Compound & Space group & Theory & Volume [Å³/atom] \\
\hline
Ba2SrSO6 & Fm-3m & DFT-LDA & 13.1 \\